the (010) orthorhombic ZrTa surface in Cmmm (d_slab = 14.3 Å) was studied in r2SCAN+D3(BJ)-ATM+SOC, where its electron work function equals 3.9 eV.
Within PBEsol, the (110) orthorhombic HfTiGe2Si2 surface in F222 (d_slab = 4.3 Å) is found to have an electron work function of 4.5 eV.
the (11-20) rhombohedral HfZrSe4 surface in R-3m (d_slab = 7.4 Å) was studied in rev-vdW-DF2, where its electron work function equals 5.0 eV.
the (010) monoclinic GaAlSb2 surface in Cm (d_slab = 8.4 Å) was studied in PBE, where its electron work function equals 4.5 eV.